Calculated properties

Calculations on Sc substituting for Bi in rhombohedral Bi2Se3 (space group R-3m) (7.14% Sc) with r2SCAN+rVV10 yield a lattice constant a of 4.125 Å, a lattice constant c of 29.28 Å, a mean distance from the doped site to its 6 nearest neighbours of 2.757 Å and a change in volume per atom of -0.887 %. Calculations on SbScO3 (space group #160) with HSE06 yield a lattice constant a of 5.854 Å, a lattice constant c of 7.519 Å, a density of 4.794 g/cm³, a mean distance to the nearest neighbour of 2.008 Å and a mean distance from Sc to its 6 nearest neighbours of 2.144 Å. Calculations on a N_O center in ScO (space group #194) (substitution level 1/18) with r²SCAN yield a lattice constant a of 3.108 Å, a lattice constant c of 5.345 Å, a mean distance from the doped site to its 6 nearest neighbours of 2.204 Å and a change in volume per atom of 0.173 %. Calculations on HfRhAs (space group Pnma) with r²SCAN yield a lattice constant a of 6.576 Å, a lattice constant b of 3.900 Å and a lattice constant c of 7.566 Å. With r²SCAN, we obtain for Ga3AlSb4 (space group Amm2) a lattice constant a of 4.351 Å, a lattice constant b of 8.693 Å and a lattice constant c of 12.28 Å. Calculations on Ta substituting for Pu in PuOsB2 (space group Pnma) (1 in 8) with PBEsol yield a lattice constant a of 5.643 Å, a lattice constant b of 5.296 Å, a lattice constant c of 6.351 Å, a mean distance from the doped site to its 13 nearest neighbours of 2.760 Å and a change in volume per atom of -1.331 %. Calculations on GaAlNP (space group #31) with r²SCAN yield a lattice constant a of 3.487 Å, a lattice constant b of 6.148 Å and a lattice constant c of 5.686 Å. Calculations on Hg substituting for Zn (site 2 of 2) in Zn3V2O8 (space group Cmce) (1 in 6) with HSE06 yield a lattice constant a of 6.278 Å, a lattice constant b of 11.78 Å, a lattice constant c of 8.252 Å, a mean distance from the doped site to its 6 nearest neighbours of 2.315 Å and a change in volume per atom of 4.887 %. Calculations on an Al_In center in In2Ga2P3As (space group #38) (substitution level 1/8) with r²SCAN yield a lattice constant a of 4.029 Å, a lattice constant b of 8.033 Å, a lattice constant c of 11.46 Å, a mean distance from the doped site to its 4 nearest neighbours of 2.405 Å and a change in volume per atom of -1.434 %. With r²SCAN, we obtain for PtIn5 (space group #11) a lattice constant a of 4.229 Å, a lattice constant b of 8.424 Å, a lattice constant c of 7.954 Å, a density of 9.052 g/cm³, a mean distance to the nearest neighbour of 2.843 Å and a β of the conventional cell of 95.10 °. Calculations on Nb substituting for Zr in ZrAu2Al (space group Fm-3m) (1 in 8) with r²SCAN yield a lattice constant a of 6.596 Å, a mean distance from the doped site to its 8 nearest neighbours of 2.829 Å and a change in volume per atom of -0.607 %. With HSE06, we obtain for Al5P3As2 (space group #8) a lattice constant a of 13.03 Å, a lattice constant b of 3.930 Å, a lattice constant c of 9.625 Å, a density of 2.925 g/cm³, a mean distance to the nearest neighbour of 2.389 Å and a β of the conventional cell of 119.5 °. Calculations on a Sn_P center (next to 1 Al and 3 Ga) in Ga7AlN6P2 (space group #156) (substitution level 1/8) with r²SCAN yield a lattice constant a of 3.297 Å, a lattice constant c of 22.55 Å, a mean distance from the doped site to its 4 nearest neighbours of 2.637 Å and a change in volume per atom of 0.394 %. Calculations on Si substituting for Ir in MoIr3 (space group P63/mmc) (1 in 18) with r²SCAN yield a lattice constant a of 5.495 Å, a lattice constant c of 4.387 Å, a mean distance from the doped site to its 12 nearest neighbours of 2.722 Å and a change in volume per atom of -0.250 %. With r²SCAN, we obtain for a Cl_Te center (site 7 of 8) in Cd3Zn5Te8 (space group #1) (substitution level 1/16) a lattice constant a of 4.411 Å, a lattice constant b of 9.989 Å, a lattice constant c of 11.71 Å, a mean distance from the doped site to its 4 nearest neighbours of 2.698 Å and a change in volume per atom of -0.405 %. Calculations on WMo3Se3Te5 (space group #156) with rev-vdW-DF2 yield a lattice constant a of 3.448 Å and a lattice constant c of 27.36 Å. With r²SCAN, we obtain for a Mg_Ag center in YAgAl (space group #156) (substitution level 1/18) a lattice constant a of 4.619 Å, a lattice constant c of 7.051 Å, a mean distance from the doped site to its 3 nearest neighbours of 2.751 Å and a change in volume per atom of 0.476 %. Calculations on scheelite-type CaMoO4 (space group I41/a) with HSE06 yield a lattice constant a of 5.240 Å, a lattice constant c of 11.46 Å, a density of 4.222 g/cm³, a mean distance to the nearest neighbour of 1.879 Å and a shortest distance between two atoms of 1.762 Å. When it is measured, a = 5.23, c = 11.44 Å and the density is 4.35 g/cm³. Calculations on Ba3SrNb2O9 (space group #164) with r²SCAN yield a lattice constant a of 5.958 Å and a lattice constant c of 7.646 Å. Calculations on substitutional vanadium on the lead site (site 2 of 2) in PtNiPb2O6 (space group #146) (substitution level 1/6) with r²SCAN (remark: not the ground state) yield a lattice constant a of 5.518 Å, a lattice constant c of 13.69 Å, a mean distance from the doped site to its 6 nearest neighbours of 1.945 Å and a change in volume per atom of -3.314 %. With PBEsol, we obtain for a (010)-cut slab of Ga2PSb (t_film ≈ 7 Å, surface ∥ parent {11-20}_hex) a lattice constant a of 6.338 Å, a lattice constant b of 7.108 Å, a mean distance to the nearest neighbour of 2.527 Å and a height between the outermost atoms of 5.601 Å. With r2SCAN+rVV10, we obtain for Pt substituting for Sb in SnSb2Te4 (space group R-3m) (25% Pt) a lattice constant a of 4.242 Å, a lattice constant c of 40.86 Å, a mean distance from the doped site to its 6 nearest neighbours of 2.775 Å and a change in volume per atom of -7.001 %. With r²SCAN, we obtain for a Ga_Si center (site 5 of 8) in Si8Ge5Sn3 (space group #156) (substitution level 1/24) a lattice constant a of 4.025 Å, a lattice constant c of 26.78 Å, a mean distance from the doped site to its 4 nearest neighbours of 2.448 Å and a change in volume per atom of 0.190 %. Calculations on zinc-blende GaN (space group F-43m) with HSE06 yield a lattice constant a of 4.498 Å, a density of 6.110 g/cm³, a mean distance to the nearest neighbour of 1.948 Å and a mean distance from Ga to its 4 nearest neighbours of 1.948 Å. When it is measured, a = 4.52 Å (3C, 298 K) and the density is 6.095 g/cm³ (zincblende).